Simulation summary

r²SCAN+rVV10 run on Pca2₁ Hf0.5Zr0.5O2 with Al on 6.25% and P on 6.25% of the cation sites, unstressed, disorder represented by a single Hf14Zr14Al2P2O64 quasirandom cell finished: average Bader charge of Al = 2.58 e, average Bader charge of Hf = 2.73 e, average Bader charge of Zr = 2.69 e, average Bader charge of P = 3.85 e, average Bader charge of O = -1.39 e
r²SCAN+rVV10 run on tetragonal P42/nmc Hf0.5Zr0.5O2 co-doped with Al on 6.25% of cation sites and Cl on 3.12% of anion sites, unstressed, disorder represented by a single Hf15Zr15Al2O62Cl2 quasirandom cell finished: average Bader charge of Al = 2.57 e, average Bader charge of Hf = 2.73 e, average Bader charge of Zr = 2.69 e, average Bader charge of O = -1.37 e, average Bader charge of Cl = -0.76 e